Relaxed structures from a DFT study of an adatom of Pd on free-standing monolayer 1T-SnSe2

They can include metastable forms and reference structures, such as a clean host or a free molecule. Learned potentials proposed many of the starting structures, and made any amorphous part.

A slab (PdSe72Sn36, charge +2, net moment 2 μB), relaxed in r2SCAN+rVV10:
109
Lattice="22.8928 0 0 -11.4464 19.8258 0 0 0 19" pbc="T T F"
Se 2.052 1.188 7.798
Se 20.841 1.188 7.796
Se 11.447 17.46 7.791
Se 5.743 1.107 7.946
Se 17.15 1.108 7.944
Se 9.532 14.3 7.94
Se 13.362 14.301 7.941
Se 9.544 1.109 7.96
Se 13.349 1.109 7.96
Se 0.001 4.419 7.968
Se 3.828 4.422 7.951
Se 7.639 4.412 7.958
Se 11.446 4.41 7.966
Se 15.255 4.412 7.958
Se 19.066 4.423 7.95
Se -1.906 7.711 7.98
Se 1.906 7.711 7.98
Se 5.73 7.712 7.965
Se 9.541 7.708 7.965
Se 13.352 7.708 7.965
Se 17.164 7.713 7.965
Se -3.815 11.013 7.975
Se 0 11.013 7.98
Se 3.815 11.013 7.975
Se 7.632 11.006 7.96
Se 11.447 11.005 7.953
Se 15.261 11.007 7.96
Se -5.721 14.319 7.97
Se -1.908 14.319 7.975
Se 1.908 14.319 7.975
Se 5.721 14.319 7.97
Se -7.62 17.619 7.958
Se -3.815 17.623 7.971
Se 0 17.625 7.97
Se 3.815 17.623 7.97
Se 7.621 17.619 7.956
Sn 0 0.002 8.686
Sn 7.668 0 9.541
Sn 11.447 0.001 9.544
Sn 15.226 0 9.54
Sn 5.75 3.321 9.533
Sn 9.548 3.31 9.547
Sn 13.346 3.311 9.547
Sn 17.143 3.321 9.532
Sn -1.939 3.383 9.525
Sn 1.939 3.383 9.526
Sn -3.833 6.642 9.548
Sn 3.833 6.641 9.548
Sn 7.64 6.615 9.549
Sn 15.253 6.615 9.549
Sn -5.723 9.914 9.548
Sn 5.724 9.914 9.547
Sn 9.539 9.904 9.545
Sn 13.354 9.904 9.545
Sn -7.612 13.187 9.539
Sn 7.612 13.187 9.538
Sn 11.447 13.188 9.524
Sn -9.487 16.457 9.514
Sn 9.487 16.457 9.513
Sn -7.548 19.815 9.519
Sn 7.548 19.815 9.517
Sn 11.447 6.61 9.552
Sn 0 6.651 9.57
Sn -1.907 9.926 9.562
Sn 1.908 9.927 9.562
Sn -3.804 13.212 9.556
Sn 0 13.218 9.56
Sn 3.805 13.212 9.556
Sn -5.686 16.501 9.558
Sn -1.896 16.516 9.554
Sn 1.897 16.516 9.554
Sn 5.687 16.502 9.557
Se 3.782 2.182 11.081
Se 7.621 2.198 11.12
Se 11.447 2.2 11.127
Se 15.272 2.198 11.119
Se 19.111 2.182 11.08
Se -1.916 5.53 11.141
Se 1.917 5.53 11.141
Se 5.715 5.501 11.123
Se 9.536 5.506 11.129
Se 13.358 5.506 11.129
Se 17.178 5.501 11.122
Se -3.818 8.819 11.141
Se 0 8.824 11.149
Se 3.819 8.819 11.14
Se 7.63 8.815 11.128
Se 11.447 8.818 11.127
Se 15.264 8.815 11.128
Se -5.72 12.114 11.135
Se -1.907 12.119 11.142
Se 1.908 12.119 11.142
Se 5.721 12.114 11.135
Se 9.54 12.13 11.115
Se 13.353 12.13 11.115
Se -7.616 15.403 11.129
Se -3.806 15.416 11.14
Se 0.001 15.421 11.138
Se 3.807 15.417 11.14
Se 7.616 15.404 11.128
Se 11.446 15.461 11.073
Se -5.699 18.72 11.131
Se -1.902 18.724 11.134
Se 1.903 18.724 11.133
Se 5.7 18.72 11.13
Pd 0.001 -0.001 11.209
Se 0 2.412 11.209
Se -9.355 18.618 11.202
Se 9.356 18.618 11.2

A slab (PdSe72Sn36), relaxed in r2SCAN+rVV10:
109
Lattice="22.8928 0 0 -11.4464 19.8258 0 0 0 19" pbc="T T F"
Se 2.047 1.181 7.801
Se 20.845 1.183 7.8
Se 11.448 17.464 7.8
Se 5.719 1.096 7.95
Se 9.537 1.106 7.915
Se 13.358 1.106 7.916
Se 0 4.442 7.94
Se 3.809 4.403 7.95
Se 7.623 4.4 7.927
Se 11.448 4.405 7.917
Se 15.272 4.401 7.928
Se -1.91 7.716 7.912
Se 1.91 7.716 7.912
Se 5.726 7.706 7.915
Se 9.539 7.711 7.917
Se 13.356 7.711 7.918
Se 17.169 7.706 7.916
Se -3.816 11.014 7.898
Se 0 11.016 7.894
Se 3.817 11.014 7.897
Se 7.637 11.016 7.915
Se 11.448 11.025 7.927
Se 15.258 11.015 7.916
Se -5.718 14.314 7.912
Se -1.907 14.319 7.894
Se 1.908 14.319 7.894
Se 5.72 14.314 7.912
Se 9.538 14.327 7.949
Se -7.599 17.605 7.94
Se -3.808 17.622 7.912
Se 0.001 17.624 7.898
Se 3.81 17.623 7.912
Se 7.6 17.606 7.94
Se 17.176 1.097 7.95
Se 19.085 4.404 7.95
Se 13.358 14.327 7.95
Sn -0.002 0.002 8.729
Sn 5.723 3.304 9.527
Sn 9.54 3.306 9.497
Sn 13.355 3.307 9.498
Sn 17.171 3.304 9.528
Sn 1.905 3.361 9.549
Sn -3.818 6.633 9.506
Sn 0.001 6.641 9.506
Sn 3.819 6.633 9.505
Sn 7.633 6.608 9.497
Sn 11.447 6.609 9.492
Sn 15.261 6.608 9.498
Sn -5.719 9.915 9.485
Sn -1.908 9.922 9.477
Sn 1.909 9.922 9.476
Sn 5.72 9.915 9.483
Sn 9.541 9.912 9.497
Sn 13.354 9.912 9.498
Sn -7.61 13.203 9.506
Sn -3.808 13.213 9.477
Sn 0 13.218 9.466
Sn 3.809 13.213 9.476
Sn 7.612 13.203 9.505
Sn 11.448 13.218 9.527
Sn -5.695 16.506 9.506
Sn -1.9 16.518 9.476
Sn 1.901 16.518 9.476
Sn 5.696 16.506 9.506
Sn 9.487 16.496 9.549
Sn -3.792 19.817 9.506
Sn 0.001 19.822 9.484
Sn 3.794 19.817 9.506
Sn -1.904 3.362 9.55
Sn -9.487 16.496 9.55
Sn -7.581 19.794 9.55
Sn 7.583 19.794 9.55
Se 3.801 2.195 11.094
Se 7.641 2.201 11.082
Se 11.447 2.2 11.067
Se 15.253 2.201 11.083
Se 19.093 2.195 11.095
Se 5.727 5.517 11.082
Se 9.543 5.51 11.071
Se 13.351 5.51 11.072
Se 17.167 5.517 11.083
Se -1.926 5.584 11.096
Se 1.928 5.584 11.095
Se -3.821 8.835 11.068
Se 0.001 8.841 11.065
Se 3.823 8.835 11.066
Se 7.629 8.813 11.066
Se 11.447 8.808 11.071
Se 15.265 8.814 11.068
Se -5.706 12.099 11.068
Se -1.902 12.119 11.051
Se 1.903 12.119 11.05
Se 5.707 12.099 11.066
Se 9.533 12.109 11.082
Se 13.362 12.109 11.083
Se -7.573 15.365 11.096
Se -3.79 15.406 11.065
Se 0.001 15.415 11.051
Se 3.791 15.406 11.065
Se 7.575 15.366 11.095
Se 11.446 15.438 11.094
Se -5.645 18.703 11.096
Se -1.883 18.719 11.067
Se 1.885 18.719 11.067
Se 5.648 18.703 11.096
Pd 0.003 0 11.2
Se 0.001 2.437 11.171
Se -9.332 18.606 11.173
Se 9.338 18.608 11.17

A slab (PdSe72Sn36, net moment 2 μB), relaxed in r2SCAN+rVV10:
109
Lattice="22.8928 0 0 -11.4464 19.8258 0 0 0 19" pbc="T T F"
Se 2.086 1.2 7.811
Se 20.823 1.208 7.775
Se 11.461 17.428 7.783
Se 17.171 1.097 7.948
Se 0.007 4.433 7.946
Se 11.425 4.387 7.946
Se 15.24 4.399 7.919
Se 19.054 4.412 7.899
Se -1.891 7.73 7.904
Se 9.512 7.702 7.947
Se 13.341 7.704 7.914
Se 17.147 7.717 7.89
Se -3.807 11.02 7.9
Se 0.017 11.02 7.933
Se 11.43 11.001 7.923
Se 15.255 10.994 7.894
Se -5.699 14.324 7.911
Se -1.895 14.331 7.935
Se 13.349 14.298 7.909
Se 5.705 1.093 7.994
Se 9.538 1.102 7.969
Se 13.343 1.099 7.955
Se 3.802 4.392 7.991
Se 7.608 4.392 7.975
Se 1.91 7.724 7.953
Se 5.724 7.709 7.967
Se 3.825 11.023 7.963
Se 7.625 11.007 7.957
Se 1.93 14.331 7.961
Se 5.723 14.334 7.977
Se 9.537 14.323 7.954
Se -7.604 17.614 7.956
Se -3.803 17.617 7.958
Se 0.012 17.626 7.963
Se 3.829 17.614 7.975
Se 7.631 17.621 7.982
Sn 0 0 8.681
Sn 11.446 -0.001 9.542
Sn 15.249 0.003 9.544
Sn 19.044 0.004 9.542
Sn 9.529 3.301 9.546
Sn 13.34 3.306 9.52
Sn 17.144 3.32 9.499
Sn -1.947 3.4 9.492
Sn -3.834 6.649 9.472
Sn 7.623 6.601 9.545
Sn 11.436 6.602 9.514
Sn 15.248 6.611 9.486
Sn -0.008 6.65 9.518
Sn -5.722 9.913 9.469
Sn -1.908 9.926 9.488
Sn 1.91 9.927 9.529
Sn 5.723 9.913 9.542
Sn 9.533 9.9 9.522
Sn 13.349 9.9 9.489
Sn -7.605 13.181 9.48
Sn -3.804 13.21 9.491
Sn 0.007 13.221 9.52
Sn 3.819 13.22 9.549
Sn 7.627 13.205 9.547
Sn 11.448 13.188 9.506
Sn -9.474 16.441 9.506
Sn -5.69 16.493 9.527
Sn -1.894 16.517 9.531
Sn 1.912 16.523 9.548
Sn 9.527 16.493 9.547
Sn 5.716 3.3 9.571
Sn 1.891 3.352 9.575
Sn 3.814 6.625 9.553
Sn 5.715 16.517 9.57
Sn -7.597 19.786 9.582
Sn -3.801 19.816 9.557
Se 3.766 2.175 11.129
Se 7.623 2.204 11.137
Se 11.445 2.203 11.114
Se 15.262 2.226 11.099
Se 19.087 2.225 11.063
Se 5.719 5.5 11.136
Se 9.532 5.503 11.114
Se 13.359 5.508 11.084
Se 17.156 5.517 11.06
Se -1.949 5.581 11.073
Se 1.883 5.551 11.133
Se -3.831 8.837 11.057
Se -0.012 8.836 11.093
Se 3.812 8.831 11.123
Se 7.63 8.81 11.114
Se 11.45 8.814 11.086
Se 15.265 8.812 11.056
Se -5.707 12.087 11.06
Se -1.915 12.11 11.08
Se 1.911 12.117 11.113
Se 5.721 12.109 11.128
Se 9.558 12.103 11.104
Se 13.357 12.098 11.066
Se -7.586 15.346 11.083
Se -3.797 15.396 11.097
Se 0.004 15.421 11.114
Se 3.814 15.419 11.136
Se 7.631 15.42 11.14
Se 11.47 15.417 11.072
Se -5.694 18.682 11.139
Se -1.89 18.711 11.126
Se 1.902 18.726 11.127
Se 5.722 18.726 11.137
Pd 0.153 0.088 11.191
Se -0.116 2.489 11.212
Se -9.344 18.482 11.225
Se 9.459 18.683 11.155

A slab (PdSe72Sn36, charge +1, net moment 1 μB), relaxed in r2SCAN+rVV10:
109
Lattice="22.8928 0 0 -11.4464 19.8258 0 0 0 19" pbc="T T F"
Se 2.045 1.199 7.788
Se 20.839 1.187 7.823
Se 11.431 17.457 7.787
Se 5.73 1.101 7.95
Se 3.838 4.424 7.915
Se 7.649 4.404 7.93
Se 11.463 4.399 7.948
Se 1.903 7.725 7.92
Se 5.738 7.713 7.911
Se 9.554 7.702 7.929
Se 13.369 7.7 7.947
Se -0.012 11.024 7.936
Se 3.809 11.019 7.914
Se 7.637 11.001 7.911
Se 11.458 11.001 7.929
Se 1.894 14.326 7.937
Se 5.709 14.317 7.92
Se 9.535 14.291 7.913
Se 13.359 14.315 7.949
Se 9.542 1.102 7.953
Se 13.362 1.102 7.961
Se 17.181 1.091 7.985
Se -0.005 4.433 7.954
Se 15.282 4.395 7.966
Se 19.093 4.402 7.985
Se -1.915 7.718 7.955
Se 17.174 7.705 7.96
Se -3.824 11.022 7.953
Se 15.264 11.013 7.951
Se -5.732 14.329 7.967
Se -1.922 14.328 7.953
Se -7.631 17.625 7.972
Se -3.828 17.628 7.967
Se -0.01 17.628 7.954
Se 3.805 17.627 7.955
Se 7.605 17.615 7.953
Sn -11.44 19.823 8.692
Sn 3.861 0.003 9.538
Sn 7.65 0.003 9.54
Sn 11.446 0 9.535
Sn 5.75 3.323 9.51
Sn 9.553 3.308 9.525
Sn 13.361 3.304 9.539
Sn 1.948 3.411 9.508
Sn -3.818 6.633 9.548
Sn 7.645 6.613 9.504
Sn 11.456 6.604 9.521
Sn 15.267 6.604 9.539
Sn 0.007 6.656 9.528
Sn 3.835 6.655 9.494
Sn -5.722 9.915 9.533
Sn -1.91 9.93 9.527
Sn 1.908 9.93 9.501
Sn 5.721 9.915 9.49
Sn 9.543 9.9 9.504
Sn 13.359 9.9 9.523
Sn -7.623 13.201 9.539
Sn -3.816 13.219 9.538
Sn -0.007 13.222 9.519
Sn 3.802 13.211 9.501
Sn 7.601 13.179 9.492
Sn 11.445 13.187 9.509
Sn 9.467 16.434 9.507
Sn -9.518 16.482 9.538
Sn -1.909 16.522 9.539
Sn 1.892 16.517 9.527
Sn 5.686 16.493 9.527
Sn 3.794 19.817 9.548
Sn 17.173 3.303 9.559
Sn -1.896 3.364 9.577
Sn -5.71 16.515 9.558
Sn 7.586 19.787 9.576
Se 3.801 2.218 11.07
Se 7.63 2.212 11.102
Se 11.45 2.202 11.111
Se 15.272 2.194 11.126
Se 19.127 2.175 11.122
Se 5.726 5.519 11.077
Se 9.542 5.51 11.094
Se 13.359 5.506 11.112
Se 17.183 5.505 11.125
Se -1.899 5.559 11.134
Se 1.952 5.587 11.088
Se -3.814 8.829 11.118
Se 0.007 8.839 11.1
Se 3.827 8.835 11.076
Se 7.629 8.814 11.076
Se 11.446 8.809 11.094
Se 15.265 8.811 11.11
Se -5.724 12.114 11.119
Se -1.908 12.124 11.108
Se 1.905 12.118 11.088
Se 5.71 12.096 11.076
Se 9.531 12.109 11.076
Se 13.347 12.114 11.1
Se 7.585 15.343 11.087
Se -7.627 15.41 11.13
Se -3.813 15.42 11.126
Se -0.006 15.418 11.109
Se 3.796 15.402 11.101
Se 11.427 15.427 11.069
Se -9.465 18.683 11.135
Se -5.712 18.727 11.131
Se -1.906 18.727 11.12
Se 1.895 18.716 11.119
Se 5.684 18.692 11.134
Pd 22.742 0.088 11.191
Se 0.107 2.487 11.213
Se 9.347 18.491 11.211

A slab (PdSe72Sn36, charge +2, net moment 2 μB), relaxed in HSE06:
109
Lattice="22.9362 0 0 -11.4681 19.8634 0 0 0 19" pbc="T T F"
Se 2.041 1.177 7.774
Se 20.894 1.179 7.773
Se 11.469 17.505 7.774
Se 5.756 1.105 7.898
Se 9.565 1.103 7.919
Se 13.376 1.103 7.923
Se 17.181 1.105 7.904
Se 0.001 4.418 7.929
Se 3.835 4.43 7.896
Se 7.656 4.419 7.899
Se 11.471 4.415 7.908
Se 15.284 4.419 7.903
Se 19.103 4.43 7.899
Se -1.906 7.726 7.938
Se 1.909 7.727 7.937
Se 5.738 7.732 7.913
Se 9.56 7.726 7.905
Se 13.38 7.725 7.905
Se 17.201 7.731 7.914
Se -3.818 11.039 7.939
Se 0.002 11.038 7.95
Se 3.822 11.04 7.942
Se 7.643 11.033 7.918
Se 11.469 11.028 7.901
Se 15.296 11.032 7.915
Se -5.729 14.35 7.941
Se 9.548 14.327 7.903
Se 13.389 14.328 7.9
Se 5.733 14.351 7.948
Se -7.64 17.655 7.931
Se -3.821 17.653 7.943
Se 0.003 17.654 7.948
Se 3.825 17.654 7.95
Se 7.642 17.655 7.936
Se -1.908 14.348 7.953
Se 1.913 14.348 7.957
Sn 22.934 -0.001 8.686
Sn 7.685 0 9.489
Sn 11.469 0.001 9.498
Sn 15.254 0 9.497
Sn 5.767 3.33 9.459
Sn 9.568 3.317 9.477
Sn 13.371 3.317 9.48
Sn 17.172 3.33 9.465
Sn -1.949 3.393 9.464
Sn 1.952 3.392 9.463
Sn 7.657 6.628 9.473
Sn 11.47 6.622 9.473
Sn 15.282 6.628 9.475
Sn -3.84 6.655 9.484
Sn 0.002 6.663 9.512
Sn 3.843 6.655 9.482
Sn -5.732 9.933 9.489
Sn -1.91 9.945 9.511
Sn 1.913 9.945 9.512
Sn 5.736 9.932 9.492
Sn 9.558 9.921 9.477
Sn 13.381 9.921 9.475
Sn -7.624 13.211 9.487
Sn -3.81 13.237 9.514
Sn 0.002 13.243 9.524
Sn 3.813 13.237 9.52
Sn 7.627 13.211 9.493
Sn 11.47 13.207 9.464
Sn -9.503 16.478 9.465
Sn -5.696 16.533 9.516
Sn -1.899 16.548 9.518
Sn 1.901 16.547 9.523
Sn 5.699 16.533 9.524
Sn 9.507 16.477 9.467
Sn -7.554 19.859 9.465
Sn 7.555 19.859 9.468
Se 3.796 2.192 11.002
Se 7.637 2.208 11.039
Se 15.302 2.209 11.045
Se 19.146 2.192 11.005
Se 5.73 5.511 11.036
Se 9.556 5.518 11.039
Se 13.383 5.519 11.041
Se 17.21 5.512 11.039
Se 7.649 8.827 11.046
Se 11.47 8.831 11.039
Se 15.291 8.828 11.046
Se 9.563 12.147 11.042
Se 13.378 12.148 11.039
Se 11.471 15.486 11.005
Se 11.468 2.212 11.051
Se 0.002 2.413 11.138
Se -1.916 5.535 11.067
Se 1.921 5.535 11.065
Se -3.826 8.83 11.068
Se 0.001 8.836 11.082
Se 3.828 8.829 11.068
Se -5.733 12.134 11.069
Se -1.911 12.138 11.085
Se 1.912 12.137 11.088
Se 5.736 12.132 11.074
Se -7.633 15.436 11.069
Se -3.815 15.445 11.086
Se 0 15.449 11.091
Se 3.817 15.445 11.093
Se 7.638 15.436 11.074
Se -9.374 18.657 11.14
Se 9.381 18.659 11.14
Se -5.715 18.76 11.069
Se -1.907 18.764 11.075
Se 1.908 18.764 11.079
Se 5.719 18.76 11.076
Pd 0.003 -0.001 11.227

A slab (PdSe72Sn36, charge +2), relaxed in HSE06:
109
Lattice="22.9362 0 0 -11.4681 19.8634 0 0 0 19" pbc="T T F"
Se 2.109 1.169 7.733
Se 20.825 1.168 7.739
Se 5.789 1.126 7.877
Se 9.578 1.121 7.898
Se 13.361 1.121 7.901
Se 17.15 1.125 7.885
Se 3.866 4.46 7.914
Se 7.677 4.459 7.916
Se 11.469 4.455 7.927
Se 15.261 4.458 7.92
Se 19.072 4.459 7.919
Se -3.81 17.631 7.937
Se 0.001 17.634 7.932
Se 3.812 17.632 7.942
Se -0.001 4.331 8.021
Se -1.896 7.686 8.038
Se 1.896 7.686 8.036
Se 5.738 7.753 7.991
Se 9.563 7.773 7.978
Se 13.374 7.773 7.979
Se 17.199 7.751 7.993
Se -3.815 11.013 8.03
Se 0 10.996 8.034
Se 3.815 11.014 8.03
Se 7.65 11.065 8.024
Se 11.468 11.083 8.021
Se 15.287 11.064 8.024
Se -5.734 14.333 8.019
Se -1.909 14.311 7.994
Se 1.91 14.311 7.995
Se 5.734 14.334 8.022
Se -7.635 17.633 7.99
Se 7.635 17.634 7.997
Se 11.467 17.575 7.951
Se 9.56 14.393 8.058
Se 13.376 14.392 8.056
Sn 0.001 0.155 8.686
Sn 11.468 -0.002 9.474
Sn 2.03 3.336 9.451
Sn 5.807 3.341 9.459
Sn 9.58 3.332 9.483
Sn 13.357 3.332 9.485
Sn 17.13 3.34 9.465
Sn 20.908 3.333 9.457
Sn 11.468 6.649 9.528
Sn 7.668 6.651 9.53
Sn 15.269 6.65 9.532
Sn -1.89 16.541 9.519
Sn 1.89 16.541 9.522
Sn -7.475 19.855 9.462
Sn -3.747 19.859 9.464
Sn 3.747 19.859 9.47
Sn 7.475 19.854 9.473
Sn 0 6.612 9.621
Sn 3.852 6.639 9.558
Sn 19.085 6.638 9.561
Sn -5.738 9.939 9.586
Sn -1.908 9.92 9.608
Sn 1.908 9.92 9.607
Sn 5.739 9.94 9.585
Sn 9.562 9.955 9.578
Sn 13.375 9.955 9.578
Sn -7.627 13.241 9.603
Sn -3.803 13.227 9.583
Sn 0 13.227 9.577
Sn 3.803 13.227 9.584
Sn 7.627 13.241 9.605
Sn 11.468 13.258 9.602
Sn -5.671 16.537 9.554
Sn 5.671 16.536 9.56
Sn -9.488 16.556 9.632
Sn 9.487 16.555 9.637
Se 0.004 1.971 10.987
Se 3.855 2.196 11.004
Se 7.662 2.207 11.031
Se 11.468 2.21 11.045
Se 15.274 2.208 11.036
Se 19.083 2.196 11.012
Se -1.91 5.423 11.122
Se 1.912 5.423 11.119
Se 5.751 5.498 11.079
Se 9.561 5.52 11.077
Se 13.374 5.52 11.079
Se 17.186 5.498 11.083
Se 7.651 8.834 11.132
Se 11.468 8.843 11.128
Se 15.285 8.835 11.133
Se -3.789 15.454 11.123
Se -0.001 15.453 11.109
Se 3.788 15.452 11.126
Se -5.629 18.784 11.065
Se -1.884 18.77 11.057
Se 1.882 18.77 11.06
Se 5.627 18.783 11.072
Se -3.821 8.802 11.156
Se 0.001 8.795 11.181
Se 3.822 8.802 11.155
Se -5.72 12.144 11.162
Se -1.903 12.128 11.158
Se 1.903 12.128 11.158
Se 5.72 12.142 11.163
Se 9.558 12.18 11.162
Se 13.379 12.18 11.162
Se -7.593 15.478 11.175
Se 7.593 15.475 11.179
Se 11.469 15.574 11.163
Pd 11.468 19.425 11.203
Se -9.171 18.796 11.257
Se 9.171 18.792 11.267

A slab (PdSe72Sn36, charge -1, net moment 1 μB), relaxed in r2SCAN+rVV10:
109
Lattice="22.8928 0 0 -11.4464 19.8258 0 0 0 19" pbc="T T F"
Se 2.063 1.191 7.802
Se 20.832 1.192 7.798
Se 11.448 17.446 7.802
Se 9.544 1.112 7.923
Se 13.347 1.113 7.92
Se 0.001 4.443 7.945
Se 7.622 4.402 7.938
Se 11.446 4.395 7.924
Se 15.27 4.403 7.933
Se -1.901 7.723 7.916
Se 1.903 7.722 7.917
Se 5.735 7.712 7.922
Se 9.528 7.717 7.925
Se 13.364 7.718 7.924
Se 17.158 7.713 7.92
Se -3.816 11.016 7.907
Se 0 11.008 7.9
Se 3.816 11.015 7.906
Se 7.636 11.005 7.922
Se 11.447 11.026 7.937
Se 15.257 11.006 7.923
Se -5.711 14.32 7.92
Se -1.915 14.324 7.902
Se 1.914 14.324 7.9
Se 5.711 14.319 7.916
Se -7.599 17.606 7.95
Se -3.809 17.614 7.92
Se -0.001 17.625 7.907
Se 3.809 17.613 7.915
Se 7.6 17.606 7.944
Se 5.71 1.102 7.958
Se 17.183 1.102 7.951
Se 3.809 4.395 7.956
Se 19.085 4.396 7.951
Se 9.546 14.332 7.955
Se 13.349 14.332 7.958
Sn 0 0.002 8.725
Sn 11.447 -0.001 9.492
Sn 5.723 3.305 9.537
Sn 9.539 3.308 9.507
Sn 13.354 3.308 9.504
Sn 17.17 3.305 9.53
Sn -3.819 6.632 9.51
Sn 0 6.64 9.511
Sn 3.819 6.632 9.513
Sn 7.633 6.609 9.508
Sn 11.447 6.61 9.5
Sn 15.26 6.609 9.504
Sn -5.721 9.916 9.492
Sn -1.908 9.921 9.483
Sn 1.909 9.921 9.484
Sn 5.721 9.916 9.492
Sn 9.54 9.913 9.507
Sn 13.353 9.913 9.507
Sn -7.613 13.205 9.515
Sn -3.809 13.214 9.486
Sn 0 13.218 9.473
Sn 3.81 13.214 9.483
Sn 7.614 13.205 9.512
Sn 11.447 13.219 9.536
Sn -5.696 16.507 9.516
Sn -1.9 16.52 9.486
Sn 1.901 16.52 9.483
Sn 5.697 16.508 9.509
Sn -3.794 19.819 9.516
Sn 3.795 19.819 9.509
Sn -1.903 3.36 9.552
Sn 1.903 3.36 9.556
Sn -9.489 16.5 9.558
Sn 9.49 16.5 9.554
Sn -7.586 19.796 9.558
Sn 7.586 19.796 9.552
Se 3.802 2.197 11.103
Se 7.641 2.213 11.094
Se 11.448 2.201 11.076
Se 15.253 2.213 11.089
Se 19.091 2.197 11.097
Se 5.735 5.513 11.094
Se 9.535 5.506 11.083
Se 13.36 5.506 11.081
Se 17.158 5.512 11.089
Se -1.917 5.581 11.101
Se 1.917 5.581 11.103
Se -3.821 8.842 11.074
Se 0 8.841 11.071
Se 3.822 8.843 11.076
Se 7.628 8.815 11.077
Se 11.447 8.818 11.083
Se 15.265 8.814 11.075
Se -5.7 12.096 11.077
Se -1.909 12.115 11.06
Se 1.911 12.116 11.059
Se 5.7 12.097 11.075
Se 9.541 12.105 11.093
Se 13.351 12.104 11.094
Se -7.573 15.377 11.106
Se -3.789 15.407 11.074
Se 0.001 15.424 11.06
Se 3.791 15.407 11.07
Se 7.573 15.378 11.102
Se 11.445 15.437 11.102
Se -5.656 18.698 11.107
Se -1.877 18.716 11.077
Se 1.88 18.716 11.074
Se 5.656 18.698 11.1
Pd -0.001 0.002 11.202
Se -0.001 2.441 11.181
Se -9.335 18.608 11.184
Se 9.333 18.608 11.18

A slab (PdSe72Sn36, charge -2, net moment 2 μB), relaxed in r2SCAN+rVV10:
109
Lattice="22.8928 0 0 -11.4464 19.8258 0 0 0 19" pbc="T T F"
Se 2.061 1.189 7.793
Se 20.835 1.188 7.805
Se 11.447 17.447 7.791
Se 5.711 1.1 7.939
Se 9.54 1.102 7.895
Se 13.351 1.11 7.898
Se 17.185 1.093 7.944
Se -0.009 4.435 7.94
Se 3.812 4.397 7.939
Se 7.612 4.404 7.912
Se 11.453 4.404 7.898
Se 15.263 4.405 7.915
Se 19.091 4.397 7.944
Se -1.905 7.707 7.892
Se 1.901 7.713 7.892
Se 5.732 7.697 7.893
Se 9.53 7.714 7.899
Se 13.359 7.705 7.897
Se 17.16 7.708 7.897
Se -3.827 11.017 7.871
Se 0.006 11.011 7.862
Se 3.811 11.017 7.869
Se 7.646 11.013 7.891
Se 11.439 11.032 7.911
Se 15.262 11.013 7.894
Se -5.717 14.313 7.891
Se -1.914 14.322 7.865
Se 1.914 14.315 7.862
Se 5.717 14.323 7.891
Se 9.544 14.325 7.937
Se 13.349 14.33 7.937
Se -7.609 17.611 7.927
Se -3.808 17.621 7.891
Se -0.008 17.633 7.872
Se 3.818 17.623 7.892
Se 7.601 17.617 7.938
Sn -11.44 19.822 8.734
Sn 1.909 9.92 9.449
Sn 0 13.217 9.434
Sn 3.81 13.213 9.448
Sn 11.447 -0.002 9.465
Sn 5.725 3.304 9.518
Sn 9.54 3.306 9.483
Sn 13.351 3.307 9.485
Sn 17.165 3.307 9.522
Sn -3.821 6.631 9.492
Sn -0.003 6.639 9.494
Sn 3.82 6.63 9.489
Sn 7.634 6.607 9.481
Sn 11.446 6.609 9.477
Sn 15.258 6.609 9.484
Sn -5.722 9.914 9.464
Sn -1.91 9.922 9.45
Sn 5.722 9.913 9.46
Sn 9.541 9.911 9.48
Sn 13.353 9.911 9.482
Sn -7.611 13.201 9.49
Sn -3.809 13.212 9.452
Sn 7.614 13.203 9.488
Sn 11.447 13.216 9.516
Sn -9.486 16.495 9.54
Sn -5.695 16.505 9.492
Sn -1.9 16.518 9.453
Sn 1.899 16.519 9.451
Sn 5.695 16.509 9.493
Sn 9.49 16.499 9.547
Sn -7.581 19.793 9.541
Sn -3.792 19.817 9.491
Sn 3.793 19.819 9.493
Sn -1.907 3.357 9.558
Sn 1.903 3.358 9.55
Sn 7.586 19.798 9.558
Se -3.824 8.839 11.05
Se 0.007 8.842 11.043
Se 3.814 8.84 11.046
Se -5.699 12.095 11.048
Se -1.904 12.124 11.026
Se 1.908 12.116 11.022
Se 5.698 12.103 11.045
Se -3.778 15.398 11.046
Se -0.005 15.412 11.026
Se 3.793 15.397 11.043
Se -1.877 18.714 11.049
Se 3.809 2.192 11.091
Se 7.636 2.201 11.076
Se 11.453 2.192 11.055
Se 15.24 2.203 11.077
Se 19.09 2.195 11.101
Se 5.734 5.515 11.072
Se 9.536 5.515 11.061
Se 13.355 5.507 11.06
Se 17.159 5.526 11.077
Se -1.924 5.585 11.091
Se 1.92 5.589 11.088
Se 7.634 8.81 11.05
Se 11.439 8.81 11.06
Se 15.274 8.811 11.054
Se 9.538 12.103 11.07
Se 13.358 12.112 11.074
Se -7.574 15.364 11.087
Se 7.567 15.369 11.086
Se 11.452 15.431 11.088
Se -5.646 18.703 11.088
Se 1.879 18.718 11.05
Se 5.648 18.699 11.091
Pd -0.003 0.002 11.209
Se -0.002 2.445 11.188
Se -9.334 18.606 11.162
Se 9.329 18.604 11.186
